Calculations on the neutral Al self-interstitial in rhombohedral Al7P5As2 [R3m, #160] (pure-element reservoirs, 56-atom supercell) with MACE-MPA-0 (machine-learned potential) yield a formation energy of 2.6 eV.
Calculations on TaV3Co2 [Fmm2] with MACE-MPA-0 (machine-learned potential) yield a bulk modulus of 166 GPa.
Calculations on a neutral missing Zn atom (site 5 of 5) in tetragonal La2Zn7Ga [P-4m2, #115] (pure-element reservoirs, 30-atom supercell) with DFT (PBEsol) yield a formation energy of 1.3 eV.
Calculations on the (010) surface of Cs4RuO4 [C2/m] (6.6 Å film) with HISS yield a largest spin moment on one atom of 1.146 μB.